{"compound": "trigonal lithium manganese iridium oxide (LiMnIrO6)", "space_group": "P312", "system": "(11-20) surface, d_slab = 5.0 Å", "method": "HSE06", "E_vac − E_CBM [eV]": 5.97}
{"compound": "Pd4Cu3As", "space_group": "I4/mmm", "system": "neutral Pd-on-Cu antisite (next to 1 As, 5 Cu and 8 Pd), 32-atom cell, from the pure elements", "method": "LDA", "formation enthalpy [eV]": 0.12}
{"compound": "trigonal barium ruthenium nickel oxide (Ba3Ru2NiO9)", "space_group": "P-3m1", "system": "neutral barium vacancy defect (Vac_Ba) (site 2 of 2), 30 atoms per supercell", "method": "r²SCAN", "remark": "not the ground state", "cell spin magnetic moment [Bohr magnetons]": 14, "maximum spin magnetic moment on a single atom [Bohr magnetons]": 1.756}
{"compound": "cubic intermetallic Ba3SrAu4", "space_group": "Im-3m", "system": "neutral nitrogen in an interstitial position (N_i), 32 atoms per supercell", "method": "PBEsol", "near-Fermi-level density of states (DOS, window half-width ≈ 0.4 eV) [states/eV per atom]": 0.623}